DFT results

When ZnSiO3 [Pbca] is calculated with r2SCANh (remark: without LO-TO splitting), the highest Γ-point phonon frequency is 1128 cm^-1.

When intermetallic Nb3Mo3Al2 [R32, #155] is calculated with revTPSS, the density is 8.03 g/cm^3 and the DOS at the Fermi level is 0.97 per eV per atom.

We ran r2SCAN meta-GGA on the (100) surface of magnesium nickel phosphide MgNi3P2 [C2/m, #12] (no spin) and found that its surface energy per unit area is 1.36 J/m².

We ran r2SCAN+rVV10 on intermetallic CaPtIn2(170) [Cmcm, #63] and found that its surface energy per unit area is 1.07 J/m².

We ran strained cells' stresses (r2SCAN) on Ag2Ga2SeS3 [C2] and found that its longitudinal modulus M passed to AMSET is 90 GPa.

We ran Boltzmann equation in r2SCAN on the potassium hafnium oxide K4Hf5O12 [P-3m1, #164] and found that its off-diagonal share of the lattice thermal conductivity at 300 K from r2SCAN Boltzmann transport is 13.40 %, its ratio of largest to smallest principal lattice thermal conductivity at 300 K from the phonon Boltzmann equation at the r²SCAN level is 1.44, its minimum over directions of the r2SCAN lattice thermal conductivity (LTC) at 300 K is 3.11 W/mK, its mean relative spectral width of the phonon modes at 300 K from Boltzmann transport theory at the r²SCAN level is 2.77 % and its r2SCAN BTE lattice thermal conductivity at 300 K, averaged over x, y and z is 4.01 W/mK.

When AuSbS [Pca21] is calculated with r2SCAN+D4, the density is 7.73 g/cm^3 and the energy relative to competing phases is 32 meV atom⁻¹.

When the gallium selenide Ga4Se3 [Pnnm, #58] is calculated with strained cells' levels (r2SCAN, without spin-orbit coupling), the hole deformation potential Ξh is 3.0 eV.

When Pb2Sb2Te4S [P-3m1, #164] (temperature: 600, bands: hse06, carriers: electrons, doping: 19) is calculated with strained cells' levels (r2SCAN, without spin-orbit coupling), the CBM deformation potential E_def is 3.6 eV.

We ran r2SCAN meta-GGA on Mg2AsN3 [Cmc21, #36] and found that its maximum directional lattice thermal conductivity at 300 K from the Boltzmann transport equation with r2SCAN is 50.54 W/mK.

When intermetallic TiTa2Mo [Immm, #71] is calculated with r2SCAN meta-GGA, the energy width of the hyperbolic regime is 0.00 eV, the chroma is 5, the L* value is 76.9, the a* (+ red, − green) is 5, the color coordinate b* is 2 and the smallest principal plasma frequency ħω_p is 4.80 eV.

When the sodium copper iron oxide Na4Cu3FeO8 [R-3m, #166] is calculated with r2SCAN+U (remark: without LO-TO splitting), the highest Γ-point phonon frequency is 568 cm^-1.

We ran r2SCAN meta-GGA on the (30-1) surface of LaLu3S6 [P21/m] and found that its surface energy per unit area is 0.62 J/m².

When hexagonal manganese monoarsenide is calculated with r2SCAN meta-GGA, the maximum on-site magnetic moment is 3.73 μB, the magnetization is 1.23 T, the unsigned degree of spin polarisation at EF is 8 % and the energy of the lowest non-ferromagnetic order relative to the ferromagnetic state is 72 meV per magnetic atom. Experiment gives it an ordered moment of 3.5 μB (NiAs type, powder, for Mn, 130 K, magnetic form factor extrapolated to zero scattering vector, neutron diffraction) and a saturation magnetisation of 1.09 T (0 K).

When intermetallic AcPt3 [Pm-3m, #221] is calculated with G0W0 from r2SCAN, the G0W0 electron lifetime at 2 eV is 13.2 fs, the electron IMFP at 2 eV (G0W0) is 5.6 nm, the electron IMFP at 5 eV (G0W0) is 2.5 nm, the quasihole lifetime at 2 eV from one-shot GW is 5.8 fs and the inelastic mean free path (IMFP) of 2 eV holes from G₀W₀ is 1.3 nm.

We ran strained cells' stresses (r2SCAN+rVV10) on GaAlAsP [R3m] and found that its longitudinal modulus M passed to AMSET is 149 GPa.

We ran strained cells' stresses (r2SCAN+rVV10) on rucklidgeite (PbBi2Te4) [R-3m] (temperature: 600, bands: hse06, carriers: holes, doping: 19) and found that its longitudinal modulus M passed to AMSET is 62 GPa.

We ran r2SCAN meta-GGA on Zr4Ga2S [C2/m] and found that its density is 6.52 g/cm^3, its energy relative to competing phases is 30 meV atom⁻¹, its E_coh is 5.43 eV/atom and its DOS at the Fermi level is 0.69 per eV per atom.

When full-Heusler Co2MnSn(311) is calculated with r2SCAN+rVV10, the WF is 4.30 eV.

When the scandium molybdenum oxide Sc2MoO6 [P321, #150] is calculated with the Bethe-Salpeter equation for an X-ray absorption spectrum (on r2SCAN's bands), the σ_abs at the first O K-edge XAS peak (BSE) is 1.72 Mb.

When the sodium lutetium telluride NaLuTe2 [R-3m, #166] is calculated with phonons at Γ and the response to a field (r2SCAN+rVV10), the AMSET input static dielectric constant ε0 is 13.3 and the effective POP energy is 22 meV.

When TiS3 [P21/m] is calculated with rev-vdW-DF2, the enthalpy of formation is -1.09 eV/atom.

We ran DD-r2SCANH with spin-orbit coupling on the strontium titanium nitride SrTiN2 [P4/nmm, #129] and found that its lowest direct band-to-band transition energy minus band gap in DD-r2SCANH is 0.00 eV.

When the (01-13) surface of Li3TbP2 [P-3m1] is calculated with r2SCAN meta-GGA, the surface energy per unit area is 0.85 J/m².